CdK4Cl6 (R-3c) / r2SCAN + spin-orbit coupling / valence-band spin splitting: 0.00 meV / α (VB spin splitting): 0.00 eV Å / energy separation of the spin-split conduction bands: 0.00 meV / conduction-band spin-splitting coefficient α: 0.00 eV Å
BiCuIrO6 (Pc) / DFT (r2SCAN) / theoretical minimum vertical gap between the valence and conduction bands: 0.22 eV
RaCs2P2O6 (R-3m) / hybrid DFT (HSE06) / theoretical minimum vertical gap between the valence and conduction bands: 6.24 eV / theoretical fundamental gap including spin–orbit effects: 5.75 eV / theoretical smallest direct gap including spin–orbit coupling (SOC): 6.24 eV
Y4CS3 (Cmmm) / DFT (r2SCAN) / bare intraband plasma frequency ħω_p: 3.73 eV / minimum unscreened ħω_p over polarizations: 3.63 eV / lowest bulk plasmon energy: 17.38 eV / solar absorptance of an opaque sample: 55 % / VLT (10 nm film): 67 % / hyperbolic bandwidth: 0.00 eV
RhMn3Sc2 (P6_3/mmc) / DFT (r2SCAN) / volume scaling exponent of the magnetic moment: 0.98 / bulk modulus −V(∂P/∂V): 91.1 GPa
Au6PdCa (P4/mmm) / DFT (r2SCAN) / PDOS(EF) of calcium 3d orbitals per eV per atom of Ca: 0.24 / PDOS(EF) of palladium 4d orbitals per eV per atom of Pd: 0.29 / PDOS(EF) of gold 5d orbitals per eV per atom of Au: 0.11
Ba8In3 (P-1) / DFT (r2SCAN) / PDOS(EF) of barium 5d orbitals per eV per atom of Ba: 0.36 / PDOS(EF) of indium 5s orbitals per eV per atom of In: 0.014 / PDOS(EF) of indium 5p orbitals per eV per atom of In: 0.32
NiRa2F6 (I4/mmm) / hybrid DFT (HSE06) / theoretical bandgap: 6.12 eV